Calculated properties

[rev-vdW-DF2] orthorhombic PbCsBr3 (remark: it relaxed far from the starting structure): E_form = -1.3 eV/atom
[B3LYP] Tl3AsSe3 (R3m) (remark: it relaxed far from the starting structure): E_form = -0.4 eV/atom
[MACE-MPA-0 (a learned potential that was trained on PBE), at its own relaxed structure and not DFT's] HgF (mercury fluoride) (I4/mmm): E_form = -1.2 eV/atom; vs lab value: formation enthalpy = -1.27 eV/atom (tetragonal, 298 K)
[PBE0] zinc-blende ZnS: E_form = -1.0 eV/atom; vs lab value: formation enthalpy = -206 kJ/mol, or -1.068 eV/atom (sphalerite, 298 K)